Computed values

r2SCAN+rVV10 gives ZnO(0001)A on top of WS2(0001) a work of separation of 0.585 J/m², a shortest distance across of 2.59 Å and an interface dipole of 0.517 eV.
r2SCAN+rVV10 predicts that Ta2Se3(10-1) on top of AgInO2(01-12) has a shortest distance across of 2.24 Å and an interface dipole of -0.164 eV.
r2SCAN+rVV10 gives hexagonal Co(0001) on top of InGaAs2(100) [zincblende (110)] (remark: this method failed a lab check: work of separation) a work of separation of 1.94 J/m².
r2SCAN+rVV10 gives CoSi(110) on top of YAlO3(001) a shortest distance across of 1.69 Å and an interface dipole of 1.55 eV.
r2SCAN+rVV10 predicts that Nd2O2Se(0001) on top of La2Si2O7(001) has a work of separation of 0.956 J/m², a shortest distance across of 2.28 Å and an interface dipole of -0.502 eV.
r2SCAN+rVV10 with HSE06 band edges gives Fm-3m Ag(100) on P63/mmc YSF(10-10) (remark: this method failed a lab check: a barrier's change between two metals on one substrate) an electron barrier of 0.556 eV and a hole barrier of 2.98 eV.
r2SCAN+rVV10 predicts that Mg2NF(001) on top of Ba2NF(10-14) has a work of separation of 1.41 J/m², a shortest distance across of 2.10 Å and an interface dipole of 0.980 eV.
r2SCAN+rVV10 gives PtO2(010) on top of Bi2GeTe4(0001) a work of separation of 0.404 J/m², a shortest distance across of 2.76 Å and an interface dipole of 2.14 eV.